Calculated properties

With transition-state theory on optB88-vdW//r2SCAN+rVV10, we obtain for Mo(C6H6)2 adsorbed on a full inhibitor layer of acetic acid (bound by AcOH → C2H3O* + O* + ½ H2; 3.9 per nm²) on Mo(110) (clean surface) (1.54 nm² cell) (remark: not checked against measurements; a structure isn't fully relaxed; with estimated vibrations) a k_B T² d ln k_des/dT for molecular desorption at 250 °C of 1.21 eV, a log10 of the rate constant for non-dissociative desorption in s⁻¹ at 150 °C of 2.0, a log10 of the rate constant for non-dissociative desorption in s⁻¹ at 250 °C of 4.8 and a log10 of the rate constant for non-dissociative desorption in s⁻¹ at 350 °C of 6.6.

With transition-state theory on r2SCAN+rVV10, we obtain for RuO4 adsorbed on a full inhibitor layer of butyltrihydroxysilane (bound by Si(nBu)(OH)3 + H* → SiC4H11O2* + H2O; 2.8 per nm²) on a-SiO2 with an OH site density of 4.1 sites/nm² (1.45 nm² cell) (remark: not checked against measurements; one patch of a glass that a learned potential made; the slab has a lower form; with estimated vibrations) a k_B T² d ln k_des/dT for molecular desorption at 250 °C of 0.36 eV, a log10 A (s⁻¹), molecular desorption, 250 °C of 15.4, a log10 of the rate constant for non-dissociative desorption in s⁻¹ at 150 °C of 11.1, a log10 of the rate constant for non-dissociative desorption in s⁻¹ at 250 °C of 11.9 and a log10 of the rate constant for non-dissociative desorption in s⁻¹ at 350 °C of 12.5.

With transition-state theory on optB88-vdW//r2SCAN+rVV10, we obtain for pyridine adsorbed on bare W(110) (1.13 nm² cell) (remark: not checked against measurements) a k_B T² d ln k_des/dT for molecular desorption at 250 °C of 2.64 eV, a log10 of the rate constant for non-dissociative desorption in s⁻¹ at 150 °C of -12.9, a log10 of the rate constant for non-dissociative desorption in s⁻¹ at 250 °C of -6.9, a log10 of the rate constant for non-dissociative desorption in s⁻¹ at 350 °C of -2.9 and a log10 of the rate constant for non-dissociative desorption in s⁻¹ at 450 °C of 0.0.

With transition-state theory on rev-vdW-DF2//r2SCAN+rVV10, we obtain for MoOF4 adsorbed on a-Si3N4 with 4.3 NH2/nm² and 4.3 NH/nm² (1.16 nm² cell) (remark: not checked against measurements; an electron probably moves on adsorption; one patch of a glass that a learned potential made; the slab has a lower form) a k_B T² d ln k_des/dT for molecular desorption at 250 °C of 1.22 eV, a log10 of the rate constant for non-dissociative desorption in s⁻¹ at 150 °C of 2.5, a log10 of the rate constant for non-dissociative desorption in s⁻¹ at 250 °C of 5.3, a log10 of the rate constant for non-dissociative desorption in s⁻¹ at 350 °C of 7.2 and a log10 of the rate constant for non-dissociative desorption in s⁻¹ at 450 °C of 8.5.

Calculations on NH3 adsorbed on Ru(0001) (clean surface) (1.01 nm² cell) with transition-state theory on optB88-vdW//r2SCAN+rVV10 (remark: not checked against measurements) yield a k_B T² d ln k_des/dT for molecular desorption at 250 °C of 1.03 eV, a log10 of the rate constant for non-dissociative desorption in s⁻¹ at 150 °C of 3.2, a log10 of the rate constant for non-dissociative desorption in s⁻¹ at 250 °C of 5.6, a log10 of the rate constant for non-dissociative desorption in s⁻¹ at 350 °C of 7.1 and a log10 of the rate constant for non-dissociative desorption in s⁻¹ at 450 °C of 8.3.

With transition-state theory on r2SCAN+rVV10, we obtain for (dimethylamino)trimethylsilane adsorbed on a-Ta2O5 with an OH site density of 4.7 sites/nm² (1.27 nm² cell) (remark: not checked against measurements; one patch of a glass that a learned potential made; the slab has a lower form) a k_B T² d ln k_des/dT for molecular desorption at 250 °C of 1.19 eV, a log10 A (s⁻¹), molecular desorption, 250 °C of 20.0, a log10 of the rate constant for non-dissociative desorption in s⁻¹ at 150 °C of 5.8, a log10 of the rate constant for non-dissociative desorption in s⁻¹ at 250 °C of 8.5, a log10 of the rate constant for non-dissociative desorption in s⁻¹ at 350 °C of 10.4 and a log10 of the rate constant for non-dissociative desorption in s⁻¹ at 450 °C of 11.7.

Calculations on tricarbonyl(trimethylenemethane)ruthenium adsorbed on a full inhibitor layer of methanethiol (bound by MeSH → CH3S* + ½ H2; 6.1 per nm²), less one molecule per cell, on bare Cu(111) (1.48 nm² cell) with transition-state theory on r2SCAN+rVV10 (remark: not checked against measurements; with estimated vibrations) yield a k_B T² d ln k_des/dT for molecular desorption at 250 °C of 0.70 eV, a log10 A (s⁻¹), molecular desorption, 250 °C of 17.6, a log10 of the rate constant for non-dissociative desorption in s⁻¹ at 150 °C of 9.1, a log10 of the rate constant for non-dissociative desorption in s⁻¹ at 250 °C of 10.8 and a log10 of the rate constant for non-dissociative desorption in s⁻¹ at 350 °C of 11.8.

With transition-state theory on ωB97M-V//r2SCAN+rVV10, we obtain for Mo(CO)6 adsorbed on a full inhibitor layer of methanethiol (bound by MeSH + OH* → CH3S* + H2O; 4.5 per nm²), less one molecule per cell, on a-Al2O3 with an OH site density of 7.2 sites/nm² (1.11 nm² cell) (remark: not checked against measurements; one patch of a glass that a learned potential made; the slab has a lower form; with estimated vibrations) a k_B T² d ln k_des/dT for molecular desorption at 250 °C of 0.67 eV, a log10 of the rate constant for non-dissociative desorption in s⁻¹ at 150 °C of 8.4, a log10 of the rate constant for non-dissociative desorption in s⁻¹ at 250 °C of 9.9 and a log10 of the rate constant for non-dissociative desorption in s⁻¹ at 350 °C of 11.0.

With transition-state theory on optB88-vdW//r2SCAN+rVV10, we obtain for bis(ethylcyclopentadienyl)ruthenium adsorbed on a full inhibitor layer of (dimethylamino)trimethylsilane (bound by SiMe3(NMe2) + H* → SiC3H9* + C2H7N; 2.5 per nm²), less one molecule per cell, on a-HfO2 with an OH site density of 6.7 sites/nm² (1.19 nm² cell) (remark: not checked against measurements; one patch of a glass that a learned potential made; with estimated vibrations) a k_B T² d ln k_des/dT for molecular desorption at 250 °C of 1.20 eV, a log10 of the rate constant for non-dissociative desorption in s⁻¹ at 150 °C of 3.9, a log10 of the rate constant for non-dissociative desorption in s⁻¹ at 250 °C of 6.7 and a log10 of the rate constant for non-dissociative desorption in s⁻¹ at 350 °C of 8.5.

With transition-state theory on rev-vdW-DF2//r2SCAN+rVV10, we obtain for MoOCl4 adsorbed on a full inhibitor layer of aniline (bound by aniline → C6H6N* + ½ H2; 4.5 per nm²) on clean TiN(100) (1.78 nm² cell) (remark: not checked against measurements; its electronic state is in doubt; the adsorbed precursor is ionized, so this holds only at about one per cell; with estimated vibrations) a k_B T² d ln k_des/dT for molecular desorption at 400 °C of 0.98 eV, a log10 of the rate constant for non-dissociative desorption in s⁻¹ at 250 °C of 7.1, a log10 of the rate constant for non-dissociative desorption in s⁻¹ at 400 °C of 9.2 and a log10 of the rate constant for non-dissociative desorption in s⁻¹ at 550 °C of 10.6.